Calculated properties

* rhombohedral BaSrLaRuO6 (space group No. 146): optB88-vdW (remark: doubtful: the gap is so narrow that the bands may be inverted) conduction-band effective mass 0.83 m_e